Calculated properties

Formula, Method, Remark, Excess energy of P on a substitutional site over the most favorable P configuration there [eV], Energy of the P_Rh–V_Rh pair relative to the most stable P state there [eV], Relative stability of the P interstitial/interstitialcy (energy above the lowest-energy P state there) [eV]
grain-boundary diffusion of P in the fcc Rh Σ5 (001) twist boundary, PBEsol, the same calculation in r2SCAN missed its lab check, 0.00, 0.97, 0.03